Compound & Symmetry & Method & Remark & Result \\
\hline
BaNi2SiO6 & P2/c & r2SCAN+U & the magnetic order is undecided & largest atomic magnetic moment 1.68 Bohr magnetons; saturation magnetization 0.05 T; modulus of the electron spin polarization P(EF) 37 %; magnetic energy difference ΔE = E_other − EFM (lowest-energy other order) -3 meV per magnetic atom \\
Y7B3 & R-3m & r2SCAN & - & largest atomic magnetic moment 0.48 Bohr magnetons; saturation magnetization 0.09 T; modulus of the electron spin polarization P(EF) 4 % \\
Mn3CoAl10 & P63/mmc & r2SCAN & - & largest atomic magnetic moment 2.48 Bohr magnetons; saturation magnetization 0.00 T; modulus of the electron spin polarization P(EF) 0.00 %; magnetic energy difference ΔE = E_other − EFM (lowest-energy other order) -64 meV per magnetic atom \\
CrMoF7 & P-1 & HSE06+D3 & the magnetic order is undecided & largest atomic magnetic moment 2.42 Bohr magnetons; saturation magnetization 0.00 T; magnetic energy difference ΔE = E_other − EFM (lowest-energy other order) -13 meV per magnetic atom \\